DFT results

According to r2SCAN+rVV10, Pca2₁ ZrO2 with 12.5% Pr on cation sites, compensated by vacancies on 3.12% of O sites (cell relaxed to zero stress, single Zr28Pr4O62 SQS, all units switched together via the tetragonal structure) (remark: not checked against measurements; the polar phase is strongly distorted; the tetragonal structure is distorted; the reversed state isn't stable) has a barrier to reach the tetragonal phase of 6.1 meV per formula unit.